{"formula": "Ge2MnTe4", "sg": "C2/m, monoclinic", "xc": "HSE06", "calculated band gap [eV]": 0.00}
{"formula": "TaPSe", "sg": "Immm, orthorhombic", "xc": "optB86b-vdW", "calculated band gap [eV]": 0.00}
{"formula": "ThCdNAs", "sg": "R-3m", "case": "+1.5% uniaxial strain along [11-20], other dimensions held", "xc": "revPBE0+SOC", "calculated band gap [eV]": 1.61}
{"formula": "Au4In7Cu", "sg": "P-43m, cubic", "xc": "AM05", "calculated band gap [eV]": 0.00}